Simulation summary

formula & case & functional & remark & result \\
\hline
the reaction CH3CH2CH2CH3* → CH3CH2CH2CH2* + H* on Si-terminated HfSi(210) (axes b < c < a) & - & optB88-vdW//rev-vdW-DF2 & not checked against measurements & reaction energy relative to isolated adsorbed species, without coadsorbate interactions 0.58 eV \\
the reaction H2* → 2 H* on Ru(10-15) precovered with 2.4 Me-amd per nm² & 1.69 nm² cell, Me-amd: N,N'-dimethylacetamidinate & RPBE//rev-vdW-DF2 & not checked against measurements; an adsorbed state may be short-lived; it may split as it lands & reaction energy relative to isolated adsorbed species, without coadsorbate interactions -0.72 eV \\
pristine AlAs(001) c(4×4)β & reaction AsH2C(CH3)3(g) → AsHC(CH3)3* + H* (dissociative adsorption) at the two atoms of one dimer (bare As and bare As), the dimer is the middle one of its block, 1.28 nm² cell & rev-vdW-DF2//r2SCAN+rVV10 & not checked against measurements; other bonds change too & energy of reaction, from isolated reactants to product 0.78 eV \\
the reaction Zr(N(CH3)2)2(Cp)* → Zr(N(CH3)2)2* + (Cp)* on Al-terminated D023-ZrAl3(110) & - & rev-vdW-DF2 & this method puts whole depositions too far uphill & reaction energy relative to isolated adsorbed species, without coadsorbate interactions 0.88 eV \\
Ge(001) 2×1 surface without co-adsorbates & reaction GeH3* → GeH2* + H* (decomposition of an adsorbed fragment; the group's H moves to a surface Ge atom that is three or more bonds from its site) at the two atoms of one dimer (Ge-GeH3 and Sn-H), 2.56 nm² cell & HSE06-D3(BJ)//r2SCAN+rVV10 & not checked against measurements & energy of reaction 0.61 eV; reaction energy to the product at the most stable site found -0.31 eV \\
(111)-oriented bixbyite In$_{2}$O$_{3}$ with a clean surface & ligand transfer O* + TaF5 → O-TaF4* + F*, which hands F to a top In atom (originally bonded to 5 O), 1.78 nm² cell & r2SCAN+rVV10 & not checked against measurements; the ligand ends on another atom & reaction energy referenced to the separated reactants -2.31 eV \\
dimerized Si$_{0.5}$Ge$_{0.5}$(100)-(2×1) with all dimer atoms singly capped by chlorine & etch step (*Ge)(*Si)GeCl2 + H(g) → (*Si)GeHCl2 + *Ge• (H• breaking the Ge-Ge back bond; once the site has reacted with 1 Cl2), at a site with one Ge that starts bonded to Cl at 2.18, Cl at 2.27, Si at 2.44 and Ge at 2.52 Å, whose 2.52 Å bond breaks, 1.22 nm² cell & r2SCAN+rVV10 & not checked against measurements; includes the strain of a crowded layer; one random arrangement of the alloy; other bonds change too & ΔE$_{rxn}$ from isolated reactants to product -1.85 eV \\
a-TeO$_{2}$ & reaction Te-O + NH3 → Te-NH2 + H-O of one molecule with one Te-O bond, at one 2.12 Å bond picked for a low product, with the attacked Te bonded to 4 O, and the leaving O to 2 Te at an angle of 141° to the bond & rev-vdW-DF2 on r2SCAN+rVV10 geometries & the same calculation in r2SCAN+rVV10 missed its lab check on reaction energies; a learned potential made the glass; other bonds change too & ΔE$_{r}$ with respect to the isolated gas molecule and the empty glass host (exothermic if < 0) -0.26 eV \\
hydroxylated alpha-Al$_{2}$O$_{3}$ (0001) surface with 15.3 bridging OH groups per square nanometre & reaction O-H* + SiH(NMe2)3 → O-SiH(NMe2)2* + HNMe2 (first ligand exchange), 1.37 nm² cell & ωB97M-V//r2SCAN+rVV10 & not checked against measurements & energy of reaction from isolated reactants to isolated products, at the best site identified -1.07 eV \\
reaction H2* → 2 H* on Ru/Si-terminated CsCl-type RuSi(110) precovered with 14.4 H per nm² & 0.97 nm² cell & RPBE//rev-vdW-DF2 & not checked against measurements & reaction energy relative to isolated adsorbed species, without coadsorbate interactions 0.09 eV \\
the reaction CH3CH2OH* → CH3CH2O* + H* on Rh(111) precovered with 1.9 (Cp) per nm² & 1.57 nm² cell & optB88-vdW//rev-vdW-DF2 & not checked against measurements & reaction energy relative to isolated adsorbed species, without coadsorbate interactions -0.13 eV \\
Ni(CH$_{2}$CHCH)(ads) → Ni(ads) + CH$_{2}$CHCH(ads) on NiAl(110), mixed Al/Ni termination, Al(CH$_{3}$) precoverage 6.4 nm⁻² & 0.94 nm² cell & RPBE//rev-vdW-DF2 & this method puts whole depositions too far uphill; the layer rearranges into a higher form than its reference, and a lower one may exist; an adsorbed state may be short-lived & reaction energy relative to isolated adsorbed species, without coadsorbate interactions 0.08 eV \\
a-Ta$_{3}$N$_{5}$ & reaction Ta-N + H2 → Ta-H + H-N of one molecule with one Ta-N bond, at one 2.2 Å bond picked for a low transition state, with the attacked Ta bonded to 6 N, and the leaving N to 4 Ta at angles of 96°, 98° and 160° to the bond & r2SCAN+rVV10 & this method missed its lab check on reaction energies; a learned potential made the glass; other bonds change too; the search is unsure in glasses with a metal; the attacked bond doesn't fully break & ΔE$_{r}$ with respect to the isolated gas molecule and the empty glass host (exothermic if < 0) -0.09 eV \\
(111)-oriented germanium in which every top surface atom carries one Br atom & etch step (*Ge)3GeBr + Br2(g) → (*Ge)2GeBr2 + *GeBr (Br2 breaking the Ge-Ge back bond), 1.25 nm² cell & HSE06-D3(BJ)//r2SCAN+rVV10 & not checked against measurements; other bonds change too & ΔE$_{rxn}$ from isolated reactants to product 0.66 eV \\
hydroxylated wurtzite ZnO (0001) bearing 5.6 bridging OH/nm² & reaction O-H* + O-ZnMe* → (O)2Zn* + CH4 (later ligand exchange; following O-H* + ZnMe2 → O-ZnMe* + CH4; the grafted Zn is bonded to one O and one OH of the surface), 1.08 nm² cell & HSE06-D3(BJ)//r2SCAN+rVV10 & not checked against measurements; may be largely strain; the polar slab has an unscreened field & reaction energy to the separated products 1.14 eV; ΔE$_{rxn}$ to the adsorbed products, prior to product desorption 0.98 eV; desorption energy of the gas-phase product 0.16 eV \\
splitting of CoH(PF$_{3}$)$_{3}$* into CoH(PF$_{3}$)$_{2}$* + PF$_{3}$* on the mixed cobalt/silicon-terminated CoSi$_{2}$(110) surface & - & rev-vdW-DF2 & this method puts whole depositions too far uphill & reaction energy relative to isolated adsorbed species, without coadsorbate interactions -0.53 eV \\
porous organosilicate glass (SiCOH) with two methyl groups to three Si (modelled as Si27C18O45H54) & reaction Si-O + CH3OH → Si-OCH3 + H-O of one molecule with one Si-O bond, mean over 3 typical bonds & rev-vdW-DF2 on r2SCAN+rVV10 geometries & the same calculation in r2SCAN+rVV10 missed its lab check on reaction energies; the glass is a bond-switching model & ΔE$_{r}$ with respect to the isolated gas molecule and the empty glass host (exothermic if < 0) 0.16 eV \\
the reaction Hdmap* → dmap* + H* on Al/Cu-terminated η2-CuAl(001) (axes b < c < a) & Hdmap: 1-dimethylamino-2-propanol, dmap: 1-dimethylamino-2-propoxide & rev-vdW-DF2 & not checked against measurements & reaction energy relative to isolated adsorbed species, without coadsorbate interactions -1.08 eV \\
reaction AlI* → Al* + I* on Al/Cu-terminated θ-CuAl2(101) & - & rev-vdW-DF2 & this method puts whole depositions too far uphill & reaction energy relative to isolated adsorbed species, without coadsorbate interactions -0.20 eV \\
bond-breaking step HCOOH* → COOH* + hydrogen adatom on molybdenum (110) with a preadsorbed PF$_{3}$ density of 3.6 nm⁻² & 1.12 nm² cell & RPBE//rev-vdW-DF2 & not checked against measurements & reaction energy relative to isolated adsorbed species, without coadsorbate interactions -0.71 eV \\
conversion of surface-bound Al(CH$_{3}$)$_{3}$F and WOF$_{3}$ into surface-bound Al(CH$_{3}$)$_{2}$F and WO(CH$_{3}$)F$_{3}$ on W(110) & - & rev-vdW-DF2 & this method puts whole depositions too far uphill; a pose with a barely broken bond is lower; a bond is so stretched that an adsorbate may be little more than its pieces & reaction energy relative to isolated adsorbed species, without coadsorbate interactions -0.37 eV \\
splitting of Hf(CH$_{3}$)$_{2}$* into Hf(CH$_{3}$)* + CH$_{3}$* on the mixed hafnium/nitrogen-terminated HfN(100) surface & - & optB88-vdW//rev-vdW-DF2 & this method puts whole depositions too far uphill & reaction energy relative to isolated adsorbed species, without coadsorbate interactions 0.82 eV \\
clean Si(001)-(2×1) & reaction Al (adatom) + Si (top layer) → Al (top layer) + Si (adatom) (an adatom's exchange into the top layer), 2.36 nm² cell & RPBE//r2SCAN+rVV10 & not checked against measurements; its electronic state is in doubt & energy of reaction 0.53 eV \\
the reaction CH2OH* → CH2* + OH* on Mo/Si-terminated tetragonal MoSi2(110) & - & RPBE//rev-vdW-DF2 & not checked against measurements & reaction energy relative to isolated adsorbed species, without coadsorbate interactions -1.11 eV \\
reaction Ta(NH3)Cp(CO)2* → Ta(NH2)Cp(CO)2* + H* on N-terminated ε-TaN(10-11) & - & optB88-vdW//rev-vdW-DF2 & this method puts whole depositions too far uphill; a bond is so stretched that an adsorbate may be little more than its pieces; a pose with a barely broken bond is lower & reaction energy relative to isolated adsorbed species, without coadsorbate interactions -1.42 eV \\
elementary step CO$_{2}$* → CO* + O* at the Al/Ru-terminated (110) surface of RuAl & - & optB88-vdW//rev-vdW-DF2 & not checked against measurements & reaction energy relative to isolated adsorbed species, without coadsorbate interactions -1.66 eV \\
the reaction Al(N(CH3)3)* → Al* + N(CH3)3* on Al-terminated Ni2Al3(10-11) & - & RPBE//rev-vdW-DF2 & this method puts whole depositions too far uphill & reaction energy relative to isolated adsorbed species, without coadsorbate interactions 0.21 eV \\
bare Ir(111) & reaction MoCl4* → MoCl3* + Cl* (further dissociation; following MoCl5 → MoCl4* + Cl*; the grafted Mo is bonded to four Ir of the surface), 1.02 nm² cell & rev-vdW-DF2//r2SCAN+rVV10 & not checked against measurements & energy of reaction 0.02 eV \\
a-ZrSiO$_{4}$ & reaction Zr-O + NH3 → Zr-NH2 + H-O of one molecule with one Zr-O bond, lowest found in a search over such bonds & r2SCAN on r2SCAN+rVV10 geometries & the same calculation in r2SCAN+rVV10 missed its lab check on reaction energies; a learned potential made the glass; the search is unsure in glasses with a metal; the attacked bond doesn't fully break & ΔE$_{r}$ with respect to the isolated gas molecule and the empty glass host (exothermic if < 0) -0.47 eV \\
SiO$_{2}$(101) (α-cristobalite, 4.9 single silanols/nm²) & reaction Zn-O-H* + SiH(NMe2)3 → Zn-O-SiH(NMe2)2* + HNMe2 (next cycle's ligand exchange; following O-H* + ZnMe2 → O-ZnMe* + CH4 and then O-ZnMe* + H2O → O-Zn(OH)* + CH4; the grafted Zn is bonded to one O and one OH of the surface), 1.63 nm² cell & rev-vdW-DF2//r2SCAN+rVV10 & not checked against measurements; the by-product is still bonded; the reference surface relaxed to a lower form & reaction energy ΔE$_{r}$ before product desorption, referenced to the separated reactants -0.63 eV; desorption energy of the gas-phase product 0.01 eV \\
bond scission in adsorbed CH$_{3}$CN yielding CH$_{2}$CN* + H* on the Ni/Si termination of NiSi(010) (Miller indices for b < a < c) & - & optB88-vdW//rev-vdW-DF2 & not checked against measurements & reaction energy relative to isolated adsorbed species, without coadsorbate interactions 0.18 eV \\
elementary step CH$_{2}$NH$_{2}$* → CH$_{2}$NH* + H* at the Si/Ti-terminated (0001) surface of Ti$_{5}$Si$_{3}$ & - & RPBE//rev-vdW-DF2 & not checked against measurements; the program warned about an electronic state & reaction energy relative to isolated adsorbed species, without coadsorbate interactions -0.71 eV \\